Crystal & Theory & Remark & Energy of the substitutional B above the most stable state of B there [eV] & Energy of the interstitial B above the most stable state of B there [eV] \\
\hline
B diffusion along the Σ5 (001) twist grain boundary in bcc Mo & GGA-PBEsol & the same calculation in r2SCAN missed its lab check & 0.94 & 0.00 \\